Computed values

crystal  space group  functional  D(EF) with spin-orbit interaction [per eV per atom]
Ca6Au2Sn7  C2/m  r2SCAN  0.27